Computed values

## TlB2F7 [P3_1, trigonal]
r2SCAN meta-GGA results
cell volume per atom: 14.2 Å³/atom

## K13Fe4O17 [P-1]
r2SCAN meta-GGA results
cell volume per atom: 17.5 Å³/atom

## RbCo2F7 [P4/mbm, tetragonal]
r2SCAN meta-GGA results
cell volume per atom: 14.1 Å³/atom

## Sc3CdN [Pm-3m, cubic]
DFT (PBE) results
cell volume per atom: 17.9 Å³/atom